Simulation summary

According to rev-vdW-DF2, H2 adsorbed on RhAl(110) exposing both Al and Rh atoms (remark: this method missed its lab check on binding energies) has a Gibbs free energy change on adsorption (harmonic) at 200 °C and 10 Pa of 0.44 eV, a Gibbs free energy change on adsorption (harmonic) at 300 °C and 10 Pa of 0.63 eV and a Gibbs free energy change on adsorption (harmonic) at 400 °C and 10 Pa of 0.83 eV. According to r2SCAN+rVV10, HfO2 in space group Pca2₁ (No. 29) ((101) film at +1% biaxial strain, uniform polarization reversal with the polar and spacer layers swapping roles) has a volume per cation site at the transition state of 35.32 Å^3 and a calculated band gap Eg (at the transition state) of 5.4 eV.